Relaxed structures from a DFT study of these cases:
- Si on Ga's site with added H near the interface of Al2O3 on GaN(0001)
- Si on Ga's site near the interface of Al2O3 on GaN(0001)

They can include metastable forms and reference structures, such as a clean host or a free molecule. Learned potentials proposed many of the starting structures, and made any amorphous part.

A periodic cell (Al52Ga74H5N75O79Si, charge +1, net moment 1 μB), relaxed in r2SCAN:
286
Lattice="11.4785 0 0 -0.4415 11.47 0 -0.3313 -0.3754 23.6772" pbc="T T T"
N 7.871 5.508 0.049
N 0.797 10.114 0.018
N 8.746 2.471 0.11
N 2.526 4.021 0.091
N 10.963 4.803 0.138
N 6.544 0.189 0.225
N 0.338 1.702 0.189
N 4.757 6.272 0.163
N 1.692 7.077 0.248
N 6.969 8.563 0.152
N 3.912 9.386 0.179
N 10.04 7.841 0.279
N 9.159 10.897 0.285
Ga 5.163 1.498 0.667
Ga 2.161 2.205 0.696
Ga 7.359 3.749 0.671
Ga 4.317 4.478 0.749
Ga 2.546 10.64 0.73
Ga 8.304 0.746 0.84
Ga 10.479 3.022 0.766
Ga 1.232 5.26 0.814
Ga 9.582 6.017 0.807
Ga 6.562 6.758 0.767
Ga 3.501 7.591 0.788
Ga 0.337 8.384 0.774
Ga 5.679 9.844 0.811
Ga 10.968 11.353 0.788
Ga 8.689 9.093 0.88
N 5.188 1.455 2.664
N 2.11 2.213 2.67
N 10.51 2.988 2.722
N 7.403 3.745 2.68
N 4.306 4.5 2.719
N 6.536 6.795 2.735
N 3.463 7.59 2.73
N 0.342 8.38 2.703
N 2.537 10.63 2.713
N 10.955 11.391 2.743
N 8.294 0.706 2.769
N 1.244 5.312 2.785
N 9.632 6.037 2.777
N 8.737 9.096 2.817
N 5.668 9.871 2.751
Ga 3.435 0.949 3.331
Ga 5.645 3.228 3.333
Ga 4.764 6.28 3.343
Ga 1.682 7.137 3.288
Ga 6.515 0.202 3.357
Ga 0.355 1.712 3.356
Ga 8.73 2.496 3.364
Ga 2.553 3.98 3.367
Ga 10.955 4.755 3.4
Ga 7.851 5.512 3.361
Ga 10.088 7.826 3.365
Ga 6.964 8.575 3.394
Ga 3.893 9.382 3.352
Ga 0.789 10.131 3.379
Ga 9.177 10.9 3.388
N 1.658 7.582 5.219
N 6.524 0.194 5.308
N 3.43 0.888 5.293
N 0.341 1.676 5.322
N 8.717 2.455 5.321
N 5.647 3.234 5.298
N 2.57 3.859 5.32
N 7.88 5.542 5.319
N 4.73 6.294 5.305
N 6.998 8.58 5.342
N 3.928 9.401 5.305
N 9.173 10.884 5.34
N 10.904 4.678 5.352
N 10.235 7.865 5.377
N 0.718 10.071 5.388
H 1.496 6.582 5.58
Ga 5.188 1.448 5.946
Ga 4.301 4.489 5.937
Ga 6.531 6.792 5.947
Ga 3.503 7.649 5.948
Ga 11.349 -0.061 6.011
Ga 8.273 0.681 5.964
Ga 2.115 2.111 5.991
Ga 10.464 2.908 5.995
Ga 7.412 3.746 5.954
Ga 9.656 6.013 5.982
Si 0.323 8.458 5.963
Ga 8.758 9.104 5.975
Ga 5.677 9.891 5.957
Ga 2.569 10.606 5.973
Ga 1.183 4.933 6.127
N 0.352 8.31 7.742
N 8.286 0.652 7.914
N 5.173 1.437 7.892
N 2.094 2.161 7.948
N 7.417 3.73 7.903
N 4.304 4.491 7.878
N 9.614 6.007 7.919
N 6.532 6.801 7.887
N 3.417 7.556 7.876
N 8.768 9.077 7.914
N 5.634 9.867 7.9
N 2.536 10.605 7.911
N -0.083 -0.11 7.955
N 10.504 2.919 7.953
N 1.191 5.162 8.068
Ga 5.638 3.22 8.509
Ga 4.762 6.278 8.488
Ga 1.672 7.005 8.517
Ga 6.975 8.601 8.516
Ga 3.868 9.345 8.543
Ga 6.507 0.189 8.562
Ga 3.431 0.907 8.595
Ga 8.723 2.429 8.56
Ga 2.595 3.919 8.601
Ga 10.863 4.704 8.637
Ga 7.834 5.519 8.56
Ga 10.063 7.775 8.557
Ga 0.796 10.08 8.592
Ga 9.184 10.87 8.589
Ga 0.345 1.652 8.656
N 5.635 3.239 10.431
N 4.773 6.305 10.405
N 6.988 8.653 10.44
N 6.484 0.233 10.502
N 3.401 0.904 10.542
N 8.735 2.431 10.492
N 2.612 3.947 10.542
N 7.81 5.526 10.517
N 1.682 7.015 10.501
N 10.081 7.744 10.502
N 3.852 9.355 10.471
N 0.798 9.991 10.543
N 9.213 10.873 10.523
N 0.347 1.618 10.641
N 10.855 4.722 10.59
Ga 1.22 5.197 10.992
Ga 7.393 3.709 11.057
Ga 4.385 4.542 11.086
Ga 6.501 6.859 11.071
Ga 3.476 7.567 11.074
Ga 8.774 9.094 11.082
Ga 5.63 9.908 11.066
Ga 8.272 0.649 11.192
Ga 5.15 1.506 11.175
Ga 2.128 2.186 11.233
Ga 10.468 2.902 11.172
Ga 0.341 8.218 11.243
Ga 2.537 10.589 11.203
Ga 9.528 6.014 11.282
Ga -0.513 11.249 11.293
H 8.302 0.572 12.723
O 1.114 5.028 12.828
O 6.567 7.392 12.827
O 4.796 1.929 12.944
O 7.321 3.365 12.877
O 4.788 4.779 12.918
O 3.86 7.496 12.877
O 9.078 8.944 12.904
O 5.314 10 12.873
O 1.833 2.444 13.06
O 10.397 2.995 13.096
O 9.023 6.134 13.129
O 0.231 7.842 13.139
O -0.245 10.69 13.077
O 2.546 10.83 13.077
Al 5.607 3.304 13.749
Al 8.124 7.673 13.659
Al 0.512 3.595 13.799
Al 5.275 8.389 13.805
Al 8.726 2.906 13.898
Al 4.026 6.062 13.917
Al 0.847 6.376 13.932
Al 4.151 10.915 13.943
Al 10.565 9.188 14.068
Al 1.128 11.13 14.295
Al 2.841 2.397 14.54
O 8.659 1.332 14.75
O -0.284 5.234 14.82
O 2.428 6.194 14.765
O 6.961 8.629 14.845
Al 9.342 5.744 14.91
O 5.548 0.47 15.012
O 4.12 3.599 14.99
O 4.234 9.429 14.968
O 5.077 6.87 15.053
O 9.661 7.629 15.093
O 3.062 0.73 15.202
O 0.422 0.778 15.168
O 6.66 2.981 15.226
O 8.983 4.025 15.188
O 0.709 9.616 15.22
O 9.438 10.243 15.2
Al 10.146 0.498 15.367
O 1.359 3.146 15.37
Al 7.033 1.176 15.595
O 7.528 5.951 15.635
Al 7.957 9.647 15.938
Al 6.499 7.325 16.12
Al 7.466 4.23 16.288
Al 4.513 0.842 16.5
Al 2.418 6.494 16.513
Al 0.621 1.971 16.635
Al -0.164 5.063 16.629
O 7.266 11.103 16.565
Al 4.348 3.97 16.72
Al 4.066 9.165 16.66
O 10.329 1.43 16.844
O 2.583 8.22 16.849
O 0.745 6.489 16.909
Al 0.978 9.112 16.885
O 9.727 5.834 16.955
Al 9.624 7.619 17.016
O 7.971 8.274 17.073
O 6.153 1.448 17.209
O 3.816 2.372 17.266
O 5.327 8.062 17.345
O 5.925 4.537 17.36
O 3.235 5.219 17.416
O 10.769 8.914 17.43
O -0.032 3.55 17.508
O 3.979 10.759 17.461
O 8.506 3.827 17.773
Al 9.575 2.472 18.024
Al 7.155 0.382 18.084
O 1.518 1.401 18.111
O 1.559 9.868 18.47
Al 9.06 5.369 18.693
O 8.499 1.207 18.764
Al 3.286 2.327 18.95
O 9.699 7.235 19.001
Al 5.073 7.688 19.06
Al 10.267 9.313 19.111
Al 1.532 -0.011 19.204
Al 5.892 4.646 19.187
O 2.128 3.686 19.346
O 5.908 10.811 19.255
O -0.63 11.029 19.309
Al 0.307 3.483 19.392
O 10.707 4.972 19.449
Al 2.929 5.327 19.372
O 4.65 6.022 19.427
O 3.75 8.825 19.431
O 8.679 10.133 19.357
Al 4.094 10.669 19.357
O 10.571 2.205 19.51
O 1.678 6.653 19.461
O 3.397 0.62 19.602
Al 1.946 8.457 19.645
Al 9.864 0.513 19.681
O 4.8 3.284 19.663
O 7.534 5.214 19.703
Al -0.192 6.677 19.811
O 6.497 8.106 19.937
Al 7.11 9.7 19.867
O 0.115 8.516 20.075
O 1.581 -0.262 21.133
O 6.732 2.098 21.347
O 0.537 3.637 21.321
O 3.044 5.145 21.305
O 3.982 10.64 21.325
O 9.324 0.639 21.417
Al 5.237 2.951 21.542
O 5.809 4.777 21.536
O 2.039 8.666 21.468
O 3.407 2.302 21.565
O 8.968 3.869 21.588
Al 7.604 5.137 21.639
O 10.788 6.33 21.558
O 7.239 9.767 21.64
Al 3.167 0.474 21.668
O 8.016 6.925 21.723
O 4.831 7.653 21.749
O 10.024 9.271 21.739
Al 0.474 9.609 21.744
Al 8.35 2.144 21.894
Al 2.235 3.656 21.873
Al 10.612 4.534 21.924
Al 6.631 8.077 21.883
Al 4.482 5.904 21.972
Al 3.667 9.02 21.996
Al 9.623 7.534 22.127
Al 8.763 10.486 22.139
H -0.017 1.304 22.844
H 6.245 -0.211 22.88
H 1.361 6.703 22.904
N 3.095 0.525 23.653
N 5.265 2.878 23.656

A periodic cell (Al52Ga74H5N75O79Si, charge +1, net moment 1 μB), relaxed in r2SCAN:
286
Lattice="11.4785 0 0 -0.4415 11.47 0 -0.3313 -0.3754 23.6772" pbc="T T T"
N 7.867 5.495 0.037
N 0.798 10.088 0.028
N 8.743 2.455 0.103
N 2.526 4.003 0.073
N 10.955 4.784 0.123
N 6.971 8.552 0.15
N 6.544 0.171 0.223
N 0.339 1.681 0.188
N 4.751 6.263 0.169
N 1.69 7.057 0.243
N 3.907 9.362 0.193
N 10.046 7.829 0.285
N 9.161 10.885 0.287
Ga 5.163 1.481 0.66
Ga 2.162 2.191 0.689
Ga 7.357 3.735 0.662
Ga 4.315 4.46 0.733
Ga 2.545 10.626 0.734
Ga 8.304 0.731 0.839
Ga 10.477 3.003 0.756
Ga 1.227 5.238 0.789
Ga 9.579 6.002 0.795
Ga 6.562 6.747 0.757
Ga 3.484 7.569 0.81
Ga 0.346 8.355 0.797
Ga 5.678 9.828 0.812
Ga 10.973 11.331 0.793
Ga 8.691 9.08 0.88
N 5.188 1.435 2.658
N 2.115 2.2 2.667
N 10.508 2.963 2.713
N 7.402 3.728 2.67
N 4.31 4.479 2.7
N 1.23 5.266 2.745
N 6.538 6.785 2.724
N 0.358 8.329 2.738
N 2.536 10.616 2.717
N 8.294 0.688 2.77
N 9.622 6.02 2.762
N 3.432 7.557 2.768
N 8.74 9.081 2.817
N 5.662 9.852 2.755
N 10.967 11.36 2.75
Ga 3.434 0.936 3.329
Ga 0.36 1.691 3.348
Ga 5.646 3.208 3.318
Ga 2.552 3.972 3.343
Ga 7.846 5.495 3.347
Ga 4.775 6.255 3.316
Ga 3.884 9.364 3.343
Ga 6.514 0.186 3.356
Ga 8.73 2.482 3.358
Ga 10.943 4.736 3.372
Ga 1.654 7.048 3.356
Ga 10.083 7.803 3.37
Ga 6.967 8.563 3.39
Ga 0.798 10.088 3.388
Ga 9.183 10.885 3.387
N 6.523 0.177 5.31
N 3.41 0.914 5.3
N 0.358 1.657 5.313
N 8.743 2.467 5.318
N 5.646 3.218 5.288
N 2.531 3.998 5.311
N 10.944 4.732 5.331
N 7.87 5.531 5.307
N 4.765 6.269 5.286
N 7.002 8.58 5.341
N 3.886 9.345 5.311
N 9.193 10.877 5.339
N 1.56 7.135 5.374
N 10.221 7.84 5.384
N 0.76 9.942 5.395
Ga 3.453 7.54 5.809
Ga 5.188 1.438 5.942
Ga 7.414 3.737 5.944
Ga 4.314 4.481 5.911
Ga 6.543 6.796 5.933
Ga 5.661 9.868 5.947
Ga 8.291 0.683 5.956
Ga 2.102 2.198 5.969
Ga 10.511 2.938 5.973
Ga 1.204 5.249 5.983
Ga 9.634 6.008 5.966
Si 0.349 8.308 5.973
Ga 8.771 9.102 5.974
Ga 2.562 10.61 5.968
Ga 10.945 11.363 5.997
H 2.677 8.413 7.541
N 3.313 7.661 7.848
N 0.356 8.3 7.772
N -0.065 -0.106 7.944
N 8.304 0.674 7.91
N 5.173 1.457 7.892
N 2.094 2.198 7.929
N 10.515 2.939 7.934
N 7.409 3.747 7.896
N 4.294 4.536 7.859
N 1.194 5.232 7.948
N 9.604 6.021 7.909
N 6.527 6.834 7.881
N 8.775 9.094 7.916
N 5.669 9.903 7.899
N 2.551 10.612 7.923
Ga 8.735 2.455 8.545
Ga 5.633 3.239 8.504
Ga 4.818 6.262 8.501
Ga 6.994 8.628 8.526
Ga 6.534 0.235 8.566
Ga 3.421 0.947 8.586
Ga 0.348 1.667 8.636
Ga 2.562 3.968 8.552
Ga 10.88 4.723 8.591
Ga 7.839 5.528 8.559
Ga 1.578 6.977 8.619
Ga 10.051 7.785 8.569
Ga 3.965 9.495 8.635
Ga 0.792 10.088 8.607
Ga 9.197 10.887 8.586
N 5.624 3.266 10.427
N 4.759 6.343 10.391
N 6.992 8.675 10.45
N 6.487 0.262 10.511
N 3.397 0.926 10.536
N 8.736 2.458 10.48
N 2.595 3.978 10.505
N 7.804 5.545 10.516
N 10.081 7.757 10.514
N 3.869 9.389 10.52
N 9.217 10.89 10.524
N 0.344 1.631 10.626
N 10.866 4.741 10.558
N 1.678 7.028 10.556
N 0.801 10.003 10.557
Ga 1.211 5.202 11.024
Ga 7.389 3.725 11.054
Ga 4.367 4.562 11.077
Ga 6.506 6.882 11.077
Ga 3.473 7.598 11.098
Ga 8.781 9.114 11.093
Ga 5.66 9.941 11.107
Ga 8.284 0.678 11.188
Ga 5.14 1.532 11.18
Ga 2.118 2.211 11.21
Ga 10.471 2.923 11.157
Ga 2.527 10.623 11.222
Ga 9.529 6.023 11.281
Ga 0.327 8.242 11.28
Ga -0.512 11.27 11.301
H 8.316 0.61 12.719
O 1.108 5.031 12.847
O 6.572 7.402 12.833
O 4.767 1.964 12.948
O 7.313 3.37 12.873
O 4.784 4.801 12.903
O 3.87 7.511 12.888
O 9.078 8.956 12.915
O 5.332 10.015 12.903
O 1.833 2.454 13.04
O 10.395 3.004 13.087
O 9.025 6.137 13.132
O -0.243 10.695 13.084
O 2.548 10.833 13.09
O 0.224 7.848 13.165
Al 5.605 3.325 13.749
Al 8.133 7.678 13.668
Al 0.512 3.587 13.802
Al 5.286 8.395 13.823
Al 8.724 2.908 13.891
Al 4.026 6.07 13.924
Al 0.839 6.379 13.954
Al 4.147 10.913 13.963
Al 10.566 9.199 14.084
Al 1.127 11.136 14.308
Al 2.862 2.401 14.51
O 8.654 1.337 14.751
O -0.288 5.23 14.832
O 2.429 6.202 14.767
Al 9.339 5.742 14.917
O 6.963 8.63 14.854
O 5.543 0.484 15.013
O 4.121 3.624 14.984
O 4.237 9.43 14.982
O 5.081 6.871 15.059
O 9.65 7.632 15.099
O 3.064 0.736 15.199
O 0.42 0.783 15.173
O 6.651 2.986 15.225
O 8.974 4.025 15.184
O 0.707 9.62 15.23
O 9.438 10.252 15.212
Al 10.145 0.509 15.372
O 1.376 3.139 15.355
Al 7.029 1.183 15.596
O 7.527 5.952 15.644
Al 7.957 9.65 15.946
Al 6.501 7.326 16.13
Al 7.459 4.231 16.288
Al 4.51 0.849 16.504
Al 2.42 6.503 16.515
Al 0.632 1.985 16.634
Al -0.159 5.081 16.64
O 7.257 11.104 16.564
Al 4.34 3.976 16.719
Al 4.069 9.168 16.674
O 10.33 1.458 16.838
O 0.737 6.527 16.885
O 2.59 8.224 16.853
Al 0.973 9.095 16.89
O 9.725 5.834 16.958
Al 9.618 7.619 17.025
O 7.967 8.278 17.082
O 6.152 1.454 17.212
O 3.812 2.377 17.265
O 5.918 4.538 17.361
O 3.222 5.22 17.416
O 5.328 8.061 17.351
O 10.761 8.915 17.433
O 0.009 3.569 17.505
O 3.982 10.765 17.465
O 8.502 3.827 17.771
Al 9.553 2.463 18.029
Al 7.145 0.377 18.085
O 1.519 1.4 18.115
O 1.555 9.859 18.471
Al 9.057 5.367 18.697
O 8.494 1.194 18.764
Al 3.288 2.321 18.954
O 9.695 7.23 19.003
Al 5.072 7.682 19.066
Al 10.269 9.313 19.116
Al 1.533 -0.018 19.203
Al 5.888 4.641 19.19
O 5.907 10.803 19.258
O -0.629 11.029 19.307
Al 0.309 3.478 19.383
O 2.134 3.681 19.355
O 10.704 4.968 19.445
Al 2.926 5.325 19.375
O 4.646 6.016 19.424
O 3.748 8.819 19.426
O 8.68 10.13 19.359
Al 4.094 10.661 19.364
O 10.564 2.205 19.499
O 1.671 6.647 19.453
O 3.396 0.61 19.602
Al 1.944 8.451 19.646
Al 9.864 0.508 19.681
O 4.803 3.275 19.661
O 7.529 5.212 19.702
Al -0.196 6.673 19.815
O 6.498 8.1 19.939
Al 7.112 9.694 19.869
O 0.114 8.51 20.078
O 1.58 -0.278 21.135
O 6.731 2.085 21.335
O 0.532 3.626 21.31
O 3.04 5.142 21.304
O 3.979 10.625 21.329
O 9.327 0.631 21.415
Al 5.237 2.938 21.539
O 5.803 4.77 21.533
O 2.04 8.649 21.47
O 3.406 2.288 21.555
O 8.961 3.858 21.577
Al 7.6 5.13 21.639
O 10.786 6.32 21.558
O 7.241 9.761 21.64
Al 3.165 0.461 21.669
O 8.019 6.918 21.724
O 4.831 7.644 21.748
O 10.026 9.262 21.741
Al 0.475 9.593 21.752
Al 8.347 2.133 21.889
Al 2.233 3.643 21.855
Al 10.605 4.521 21.912
Al 6.633 8.07 21.883
Al 4.478 5.897 21.977
Al 3.664 9.005 22.008
Al 9.626 7.526 22.133
Al 8.766 10.479 22.141
H -0.015 1.278 22.843
H 6.248 -0.233 22.878
H 1.366 6.702 22.899
N 3.094 0.507 23.649
N 5.265 2.861 23.643

A periodic cell (Al52Ga74H5N75O79Si, charge +2), relaxed in r2SCAN:
286
Lattice="11.4785 0 0 -0.4415 11.47 0 -0.3313 -0.3754 23.6772" pbc="T T T"
N 0.798 10.111 0.023
N 8.746 2.469 0.113
N 2.529 4.017 0.085
N 10.96 4.8 0.133
N 7.87 5.506 0.053
N 6.545 0.184 0.227
N 0.34 1.7 0.195
N 4.758 6.27 0.166
N 6.969 8.561 0.157
N 3.911 9.382 0.181
N 1.692 7.076 0.251
N 10.04 7.839 0.286
N 9.16 10.896 0.288
Ga 5.165 1.494 0.659
Ga 2.165 2.204 0.688
Ga 7.359 3.747 0.664
Ga 4.32 4.474 0.739
Ga 2.548 10.637 0.724
Ga 8.304 0.743 0.836
Ga 10.478 3.02 0.757
Ga 1.231 5.254 0.788
Ga 9.581 6.015 0.799
Ga 6.563 6.756 0.763
Ga 3.504 7.589 0.78
Ga 0.336 8.382 0.771
Ga 5.678 9.84 0.808
Ga 10.969 11.349 0.784
Ga 8.688 9.092 0.877
N 5.191 1.448 2.664
N 2.115 2.214 2.675
N 10.513 2.986 2.726
N 7.404 3.742 2.68
N 4.309 4.495 2.718
N 6.537 6.792 2.736
N 3.463 7.583 2.736
N 0.345 8.37 2.713
N 2.538 10.626 2.715
N 10.959 11.385 2.747
N 8.294 0.701 2.771
N 1.245 5.306 2.77
N 9.632 6.034 2.779
N 8.737 9.094 2.819
N 5.663 9.865 2.755
Ga 1.687 7.126 3.247
Ga 3.441 0.943 3.319
Ga 0.36 1.707 3.346
Ga 5.648 3.22 3.322
Ga 2.556 3.985 3.339
Ga 4.77 6.273 3.338
Ga 3.89 9.376 3.348
Ga 6.515 0.194 3.353
Ga 8.728 2.493 3.352
Ga 10.958 4.756 3.369
Ga 7.849 5.508 3.353
Ga 10.083 7.824 3.361
Ga 6.963 8.572 3.39
Ga 0.793 10.124 3.373
Ga 9.178 10.897 3.383
N 6.517 0.173 5.307
N 3.431 0.888 5.29
N 0.354 1.674 5.32
N 8.724 2.46 5.316
N 5.648 3.222 5.293
N 2.563 3.925 5.32
N 10.95 4.726 5.349
N 7.881 5.536 5.316
N 4.736 6.281 5.303
H 1.096 6.457 5.334
N 1.566 7.359 5.281
N 6.99 8.577 5.34
N 3.876 9.345 5.307
N 9.181 10.883 5.338
N 10.217 7.86 5.382
N 0.737 10.014 5.387
Ga 5.197 1.438 5.947
Ga 4.333 4.487 5.942
Ga 6.533 6.793 5.949
Ga 11.361 -0.08 6.007
Ga 8.273 0.674 5.961
Ga 2.13 2.104 5.984
Ga 10.461 2.897 5.986
Ga 7.412 3.744 5.953
Ga 9.635 6.027 5.989
Ga 3.471 7.581 5.955
Si 0.299 8.425 5.985
Ga 8.746 9.11 5.978
Ga 5.651 9.866 5.953
Ga 2.566 10.597 5.979
Ga 1.148 4.756 6.205
N 0.345 8.316 7.757
N -0.077 -0.102 7.947
N 8.291 0.66 7.909
N 5.175 1.441 7.889
N 2.099 2.186 7.938
N 10.519 2.94 7.941
N 7.422 3.735 7.898
N 4.315 4.499 7.876
N 9.614 6.016 7.919
N 6.536 6.806 7.886
N 3.416 7.557 7.879
N 8.767 9.085 7.913
N 5.631 9.869 7.894
N 2.534 10.615 7.912
N 1.211 5.21 8.018
Ga 5.647 3.22 8.513
Ga 4.771 6.287 8.498
Ga 1.677 7.047 8.541
Ga 6.974 8.608 8.52
Ga 3.87 9.353 8.545
Ga 6.51 0.191 8.561
Ga 3.435 0.916 8.598
Ga 8.729 2.436 8.557
Ga 2.619 3.933 8.613
Ga 10.859 4.725 8.643
Ga 7.833 5.523 8.567
Ga 10.053 7.786 8.573
Ga 0.795 10.093 8.603
Ga 9.186 10.877 8.59
Ga 0.35 1.659 8.655
N 5.638 3.247 10.429
N 4.778 6.312 10.408
N 6.99 8.66 10.441
N 6.488 0.24 10.497
N 3.401 0.914 10.538
N 8.744 2.441 10.484
N 2.61 3.962 10.537
N 7.816 5.531 10.518
N 1.684 7.024 10.505
N 10.082 7.751 10.509
N 3.853 9.362 10.469
N 0.8 9.999 10.546
N 9.217 10.88 10.522
N 0.351 1.626 10.633
N 10.87 4.732 10.579
Ga 1.226 5.211 11.014
Ga 7.398 3.714 11.06
Ga 4.393 4.55 11.093
Ga 6.508 6.866 11.08
Ga 3.485 7.578 11.083
Ga 8.773 9.104 11.092
Ga 5.633 9.916 11.07
Ga 8.276 0.658 11.191
Ga 5.154 1.512 11.176
Ga 2.13 2.194 11.235
Ga 10.474 2.909 11.175
Ga 2.54 10.597 11.208
Ga 9.531 6.022 11.29
Ga 0.339 8.228 11.257
Ga -0.511 11.257 11.301
H 8.308 0.586 12.72
O 1.116 5.039 12.836
O 6.579 7.398 12.831
O 4.792 1.938 12.938
O 7.323 3.364 12.873
O 4.793 4.785 12.917
O 3.869 7.503 12.879
O 9.084 8.95 12.908
O 5.317 10.006 12.873
O 1.834 2.456 13.055
O 10.399 3.006 13.09
O 9.033 6.135 13.128
O 0.236 7.846 13.142
O -0.241 10.698 13.08
O 2.549 10.832 13.075
Al 8.136 7.677 13.671
Al 5.609 3.306 13.753
Al 0.511 3.604 13.807
Al 5.286 8.397 13.813
Al 8.726 2.908 13.902
Al 4.034 6.068 13.921
Al 0.852 6.386 13.948
Al 4.153 10.919 13.947
Al 10.57 9.198 14.078
Al 1.133 11.133 14.306
Al 2.844 2.399 14.538
O 8.663 1.331 14.747
O -0.278 5.232 14.824
O 2.438 6.198 14.766
O 6.966 8.636 14.849
Al 9.348 5.744 14.916
O 5.55 0.479 15.009
O 4.124 3.601 14.987
O 4.241 9.435 14.97
O 5.085 6.875 15.055
O 9.659 7.631 15.092
O 3.065 0.729 15.196
O 0.427 0.779 15.181
O 6.667 2.984 15.222
O 8.986 4.027 15.189
O 0.709 9.612 15.22
O 9.442 10.25 15.206
Al 10.15 0.505 15.376
O 1.365 3.147 15.366
Al 7.037 1.179 15.595
O 7.535 5.956 15.636
Al 7.96 9.653 15.943
Al 6.505 7.329 16.125
Al 7.467 4.235 16.287
Al 4.517 0.847 16.5
Al 2.429 6.504 16.513
Al 0.625 1.985 16.642
Al -0.151 5.081 16.635
O 7.267 11.108 16.567
Al 4.344 3.973 16.718
Al 4.075 9.172 16.662
O 10.33 1.458 16.843
O 0.745 6.527 16.881
O 2.596 8.227 16.851
Al 0.978 9.095 16.885
O 9.735 5.837 16.958
Al 9.624 7.621 17.02
O 7.973 8.279 17.077
O 6.154 1.455 17.208
O 3.813 2.374 17.262
O 5.331 8.066 17.349
O 5.922 4.542 17.355
O 3.227 5.219 17.418
O 10.765 8.917 17.431
O 0.001 3.574 17.515
O 3.984 10.765 17.463
O 8.503 3.834 17.774
Al 9.556 2.47 18.032
Al 7.149 0.383 18.086
O 1.523 1.411 18.121
O 1.557 9.864 18.469
Al 9.061 5.372 18.698
O 8.495 1.202 18.771
Al 3.279 2.324 18.944
O 9.698 7.231 19.005
Al 5.074 7.689 19.062
Al 10.27 9.321 19.11
Al 1.534 -0.013 19.202
Al 5.89 4.645 19.18
O 5.909 10.81 19.258
O -0.628 11.036 19.305
Al 0.308 3.482 19.39
O 2.133 3.686 19.365
Al 2.927 5.33 19.374
O 4.649 6.022 19.43
O 3.751 8.825 19.439
O 8.684 10.134 19.371
Al 4.096 10.668 19.359
O 10.565 2.21 19.506
O 10.701 4.969 19.468
O 1.671 6.653 19.455
O 3.397 0.618 19.606
Al 1.945 8.457 19.645
Al 9.866 0.515 19.685
O 4.803 3.282 19.66
O 7.53 5.215 19.704
Al -0.195 6.68 19.819
O 6.498 8.106 19.943
Al 7.111 9.701 19.87
O 0.112 8.52 20.08
O 1.581 -0.265 21.136
O 0.534 3.628 21.325
O 3.04 5.152 21.309
O 3.984 10.64 21.331
O 9.33 0.641 21.423
O 6.73 2.089 21.353
Al 5.237 2.947 21.531
O 5.807 4.772 21.544
O 2.037 8.66 21.472
O 3.413 2.299 21.57
O 8.962 3.868 21.59
Al 7.601 5.136 21.633
O 10.791 6.333 21.568
O 7.238 9.767 21.645
Al 3.169 0.472 21.662
O 8.016 6.922 21.729
Al 0.473 9.606 21.742
O 4.833 7.651 21.755
O 10.026 9.27 21.751
Al 8.35 2.141 21.892
Al 2.237 3.653 21.856
Al 10.608 4.533 21.908
Al 6.631 8.076 21.881
Al 4.483 5.903 21.969
Al 3.667 9.017 21.991
Al 9.622 7.534 22.129
Al 8.764 10.486 22.138
H -0.014 1.302 22.85
H 6.247 -0.219 22.882
H 1.363 6.711 22.906
N 3.096 0.522 23.656
N 5.267 2.873 23.66
